First-principles data

RbPO3 in P21/c
functional: r²SCAN
magnetization M: 0.00 μ_B/atom

HfTiMnNiSi2 in P31m, #157
functional: PBEsol+DMFT at 600 K with a fixed double counting, paramagnetic
PM-state E_gap (DMFT): 0.0 eV
mass enhancement m*/m from DFT+DMFT: 1.73
Sommerfeld parameter γ per f.u. in dynamical mean-field theory (DMFT): 20.0 mJ/(mol K²)
instantaneous local moment from dynamical mean-field theory: 2.3 μB
local magnetic moment at long times in dynamical mean-field theory: 1.08 μB

FeSnSe3 in P-1, #2
functional: HSE06+D3
theoretical bandgap: 0.99 eV

Rh3Ge7 in Im-3m, #229
functional: r²SCAN
mean atomic volume: 16.3 Å³/atom